GeLaPt₂ (001) (Pnma, no. 62), d_slab = 8.8 Å by r2SCAN+SOC → electron work function 3.31 eV
CoCu₆Ni (R3m, no. 160) by PET-OMat-S (machine-learned potential) → heat of formation 0.02 eV/atom
Cu₂PdSc₂ (101) (I4/mmm, no. 139), d_slab = 9.6 Å by r2SCAN+SOC (remark: doubtful: it includes the strain energy of another functional's geometry) → specific surface energy 1.86 J/m²
Cu₂F₂H₃KO₈P₂ (C2/m, no. 12), neutral O vacancy defect (site 3 of 3), simulation box of 36 atoms by r2SCAN+D3(BJ)-ATM → total magnetic moment per cell 4 Bohr magnetons, maximum local spin moment 0.752 Bohr magnetons
BiPS (Pnma, no. 62) by MACE-MPA-0 (machine-learned potential) (remark: doubtful: it relaxed to a cell whose proportions differ from the given one's by over 8%) → B0 30 GPa
La₃RuSn (P2₁/m, no. 11) by DFT-r2SCAN → electronic density of states near the Fermi level (within about 0.2 eV) 0.734 states/eV per atom
AlGe₂InO₈Sr (P3, no. 143) by DFT-r2SCAN → calculated band gap 3.26 eV
LaY5As6 (C2/m) by DFT-PBEsol → electronic density of states near the Fermi level (within about 0.4 eV) 0.126 states/eV per atom